Formula; Symmetry; Case; Method; Result; measured
cubic Mg2Si; #225; -; AM05; "polycrystalline longitudinal sound velocity 7.682 km/s; polycrystalline transverse sound velocity 4.820 km/s; ΘD (elastic) 571.7 K"; Debye temperature 450 K (300 K)
rhombohedral InGaZnO4; #160; biaxial ε∥ = +2%, (0001) plane; DFT-PBEsol; atomic volume 11.9 A^3/atom; -